Simulation summary

We ran PBE on TbGaF6 in Imma (remark: 4f levels left out) and found that its computed direct gap E_g^dir is 6.34 eV.
When RbVO2 in P212121 is calculated with r2SCAN+U, the crystal density is 4.11 g/cm³.
We ran r2SCAN on LaAuSn in P-6m2 and found that its E_f is -0.91 eV atom⁻¹.
When Na2Mg(CO3)2 in R-3 is calculated with PBE, the computed energy gap is 4.49 eV.
When CaRu2Si2 in I4/mmm is calculated with PBE, the E_f is -0.72 eV atom⁻¹.
When CsMnVO4 in P1 is calculated with r2SCAN+U, the largest local moment is 3.94 μ_B, the μ_0M_s is 0.00 T and the min(E_non-FM) − E_FM is -5 meV per magnetic atom.
When PdNbS2 in Pmna is calculated with r2SCAN+rVV10, the E_f is -0.72 eV atom⁻¹.
We ran r2SCAN on K2MgBeP2 in Ibam and found that its magnetization M is 0.00 μB per atom.
We ran r2SCAN on lanthanum monoiodide in P63/mmc and found that its crystal density is 6.58 g/cm³, its decomposition energy ΔE_d (compound minus competing phases) is -7 meV per atom, its cohesive energy of the solid is 3.85 eV atom⁻¹ and its DOS(E_F) is 0.45 per eV per atom.
We ran r2SCAN+D4 on (SO2)(SOF2) in P1 and found that its magnetization M is 0.00 μB per atom.
When NaWF4 in P2/c is calculated with r2SCAN+U, the magnetization M is 0.00 μB per atom.
When Na2CaC4 in P-4m2 is calculated with r2SCAN, the cell volume per atom is 24.4 Å³ per atom.
When Zn3As2 (α) is measured, the band gap is 0.93 eV (298 K). When Zn3As2 in Pn-3m is calculated with HSE06 with spin-orbit coupling, the computed energy gap is 0.00 eV.
When Mg3Pd in P63/mmc is calculated with r2SCAN, the magnetization M is 0.00 μB per atom.
When Na6MgSe3S in P63mc is calculated with r2SCAN+rVV10, the magnetization M is 0.00 μB per atom.
We ran r2SCAN on BaV2H6 in Fd-3m and found that its min(E_non-FM) − E_FM is -318 meV per magnetic atom.
When CsTaF6 in Fm-3m is calculated with r2SCAN, the K_0 is 11 GPa.
We ran HSE06 on Na7O2I3 in I4/mmm and found that its computed energy gap is 3.56 eV.
When Li2GeC3Br4 in P-3m1 is calculated with r2SCAN+rVV10, the magnetization M is 0.00 μB per atom.
We ran r2SCAN+rVV10 on BaGeO2Te in Pma2 and found that its cell volume per atom is 24.1 Å³ per atom.
We ran r2SCAN on Y2Pt3Si in P21 and found that its E_f is -1.26 eV atom⁻¹.
When Na2GeVO5 in P4/nmm is calculated with HSE06, the E_f is -2.13 eV atom⁻¹.
We ran r2SCAN+U+rVV10 on CsFe2Cl7 in I4/mmm and found that its magnetization M is 0.00 μB per atom.
When barium beryllium fluoride in I41/a is calculated with HSE06, the computed energy gap is 9.82 eV.
When KScO2 in Pna21 is calculated with r2SCAN, the cell volume per atom is 18.1 Å³ per atom.
We ran PBE on sodium rhenate(VII) in Cmcm and found that its magnetization M is 0.00 μB per atom.
When BaTi2As2O in P4/mmm is calculated with r2SCAN, the cell volume per atom is 20.2 Å³ per atom.
As measured, TlI (Cmcm) has a formation enthalpy of -123.8 kJ/mol (298 K). We ran r2SCAN+rVV10 on TlI in P63/mmc and found that its E_f is -0.69 eV atom⁻¹.
We ran r2SCAN+rVV10 on Be3SbF9 in R3 and found that its magnetization M is 0.00 μB per atom.
We ran r2SCAN+rVV10 on potassium triiodide in Pnma and found that its cell volume per atom is 40.6 Å³ per atom.
We ran rev-vdW-DF2 on GeCH3F3 in R3m and found that its magnetization M is 0.00 μB per atom.
We ran PBE on CaZn2 in I41/amd and found that its crystal density is 4.14 g/cm³, its decomposition energy ΔE_d (compound minus competing phases) is 47 meV per atom, its cohesive energy of the solid is 1.63 eV atom⁻¹ and its DOS(E_F) is 0.61 per eV per atom.